## diamond(111), with one H on each top C atom, after replacing 9.1 H per nm² by Cl, 0.88 nm² cell
r2SCAN+rVV10 results
remark: this method missed its lab check on level shifts
shift of the vacuum level from the unmodified surface (against the potential deep in the slab): 2.27 eV

## Ge(110), with one H on each top Ge atom, after replacing 0.7 H per nm² by Br, 1.36 nm² cell
RPBE//r2SCAN+rVV10 results
remark: r2SCAN+rVV10 missed its lab check on level shifts
shift of the vacuum level from the unmodified surface (against the potential deep in the slab): 0.23 eV

## (0001)-oriented AlN with OH (θ = 0.75) and H2O (θ = 0.25) preadsorbed on separate top Al atoms, plus HCl adsorbed at an areal density of 1.0 × 10¹⁴ cm⁻², 1.00 nm² cell
rev-vdW-DF2//r2SCAN+rVV10 results
remark: a rebuilt layer, which a real surface needn't reach; the polar slab has an unscreened field; the starting surface has a lower form
shift of the vacuum level from the unmodified surface (against the potential deep in the slab): 0.76 eV

## pristine monoclinic WO3(001) slab after swapping 1.8 O atoms per nm² for 2 Cl atoms each, 1.08 nm² cell
rev-vdW-DF2//r2SCAN+rVV10 results
shift of the vacuum level from the unmodified surface (against the potential deep in the slab): 0.30 eV